| formula | case | method | remark | energy relative to the polar Pca21 phase [meV per formula unit] |
|---|---|---|---|---|
| monoclinic (P21/c) Hf0.5Zr0.5O2 with Ag on 6.25% of the cation sites and compensating vacancies on 4.69% of the O sites | stress-free, one quasi-random Hf15Zr15Ag2O61 cell | GGA-PBEsol | not checked against measurements | -46.7 |